First-principles data

In5Ga2Sn4 (C2/m), neutral Ga vacancy, 33-atom cell by PBEsol → density of states within about 0.4 eV of the Fermi level 0.467 states/eV per atom
YMnCrSi2 (I-4m2, tetragonal), Fe_Mn defect, substituted fraction x = 1/5 by HSE06 (remark: doubtful: the run may have ended in a false, metastable or unconverged electronic or spin state) → density of states within about 0.4 eV of the Fermi level 0.254 states/eV per atom, spin polarisation near the Fermi level -3.11 %, net spin moment of the cell 1.534 μB